{"compound": "one Sn atom on free-standing pristine monolayer 1T-TiS2", "system": "where it lands", "method": "r²SCAN+rVV10", "remark": "the spin state depends on the k-mesh", "Hirshfeld moment of Sn [μB]": 0.01, "net spin moment [μB]": 0.98}
{"compound": "single Sn atom on suspended single-layer 1T-HfS2 with one V_S in the top face", "system": "deposited from above, final relaxed position", "method": "r²SCAN+rVV10", "remark": "the spin state depends on the k-mesh", "Hirshfeld moment of Sn [μB]": 0.01, "net spin moment [μB]": 2}
{"compound": "one Sn atom on a free-standing trigonal-prismatic (1H) MoS2 monolayer lacking one S atom in the upper face and the S atom directly beneath it", "system": "at the saddle point for penetration through the sheet", "method": "r²SCAN+rVV10", "remark": "the spin state depends on the k-mesh; the top is a crossing of two electronic states", "Hirshfeld moment of Sn [μB]": 0.03, "net spin moment [μB]": 0}